{"compound": "Ba3Hf2O7", "space_group": "I4/mmm", "method": "HSE06", "calculated minimum vertical gap between the valence and conduction bands [eV]": 5.28, "calculated band gap in the presence of spin-orbit coupling [eV]": 5.16, "crystallographic density Dx [g/cm³]": 7.72, "decomposition energy ΔEd (compound minus competing phases) [meV atom⁻¹]": -1}
{"compound": "RbBa3NbO6", "space_group": "R-3c", "method": "HSE06", "calculated minimum vertical gap between the valence and conduction bands [eV]": 4.84}
{"compound": "BeCuLiS₄Sn", "space_group": "I4̄", "method": "HSE06", "calculated minimum vertical gap between the valence and conduction bands [eV]": 2.34}
{"compound": "Ag₁₅GaS₁₆Se₈Sn₇Tc", "space_group": "P1", "method": "HSE06", "calculated minimum vertical gap between the valence and conduction bands [eV]": 1.00}
{"compound": "Cs2Ge2SiO7", "space_group": "P1", "method": "r2SCAN+rVV10", "calculated minimum vertical gap between the valence and conduction bands [eV]": 3.62}
{"compound": "changchengite (BiIrS)", "method": "HSE06", "calculated minimum vertical gap between the valence and conduction bands [eV]": 1.77, "calculated band gap in the presence of spin-orbit coupling [eV]": 1.23}
{"compound": "GaLiO₄Zn₂", "space_group": "Pmn2₁", "method": "HSE06", "calculated minimum vertical gap between the valence and conduction bands [eV]": 3.73, "calculated band gap in the presence of spin-orbit coupling [eV]": 3.73}
{"compound": "Cs₂HgSiTe₄", "space_group": "P2/c", "method": "HSE06", "calculated minimum vertical gap between the valence and conduction bands [eV]": 1.77}
{"compound": "CdK₂P₂Zn", "space_group": "Pmmn", "method": "HSE06", "calculated minimum vertical gap between the valence and conduction bands [eV]": 1.28, "calculated band gap in the presence of spin-orbit coupling [eV]": 1.27}
{"compound": "orthorhombic lutetium tungstate", "method": "HSE06", "calculated minimum vertical gap between the valence and conduction bands [eV]": 6.29}
{"compound": "Hf₃S₈Si", "space_group": "C2/m", "method": "HSE06", "calculated minimum vertical gap between the valence and conduction bands [eV]": 2.04, "calculated band gap in the presence of spin-orbit coupling [eV]": 2.02}
{"compound": "ClCsO₆Sb₄", "space_group": "P6/mmm", "method": "HSE06", "calculated minimum vertical gap between the valence and conduction bands [eV]": 4.17, "calculated band gap in the presence of spin-orbit coupling [eV]": 4.05}
{"compound": "ClLa₂MgO₅Y", "space_group": "P2₁/c", "method": "HSE06", "calculated minimum vertical gap between the valence and conduction bands [eV]": 5.21}
{"compound": "spinel magnesium gallium oxide", "space_group": "Fd3̄m", "method": "HSE06", "calculated minimum vertical gap between the valence and conduction bands [eV]": 5.15, "crystallographic density Dx [g/cm³]": 5.22, "measured": "density 5.298 g/cm³ (spinel, X-ray density)"}
{"compound": "InSeCl", "space_group": "P21/c", "method": "HSE06", "calculated minimum vertical gap between the valence and conduction bands [eV]": 2.90}
{"compound": "Sr2YRuO6", "space_group": "P21/c", "method": "HSE06", "calculated minimum vertical gap between the valence and conduction bands [eV]": 2.56}
{"compound": "gadolinium titanium niobate", "space_group": "P2₁/c", "method": "HSE06", "calculated minimum vertical gap between the valence and conduction bands [eV]": 4.94}
{"compound": "Al₈LiO₁₈RbV₂", "space_group": "P3̄m1", "method": "HSE06", "calculated minimum vertical gap between the valence and conduction bands [eV]": 4.69}
{"compound": "AlInLa₂O₆", "space_group": "Cmc2₁", "method": "HSE06", "calculated minimum vertical gap between the valence and conduction bands [eV]": 4.11}
{"compound": "BaPbTe2", "space_group": "R-3m", "method": "HSE06", "calculated minimum vertical gap between the valence and conduction bands [eV]": 2.23, "calculated band gap in the presence of spin-orbit coupling [eV]": 1.42}
{"compound": "RhScTe", "space_group": "F4̄3m", "method": "r2SCANh", "calculated minimum vertical gap between the valence and conduction bands [eV]": 1.28, "calculated band gap in the presence of spin-orbit coupling [eV]": 1.15, "crystallographic density Dx [g/cm³]": 7.46, "decomposition energy ΔEd (compound minus competing phases) [meV atom⁻¹]": -111}
{"compound": "Na2Zn11S12", "space_group": "P-4m2", "method": "HSE06", "calculated minimum vertical gap between the valence and conduction bands [eV]": 3.20}
{"compound": "As₃CsIn₂Zn", "space_group": "P4₂/mmc", "method": "HSE06", "calculated minimum vertical gap between the valence and conduction bands [eV]": 0.46}
{"compound": "GeS₄Si", "space_group": "I4̄", "method": "HSE06", "calculated minimum vertical gap between the valence and conduction bands [eV]": 3.83, "calculated band gap in the presence of spin-orbit coupling [eV]": 3.63, "crystallographic density Dx [g/cm³]": 2.69, "decomposition energy ΔEd (compound minus competing phases) [meV atom⁻¹]": 38}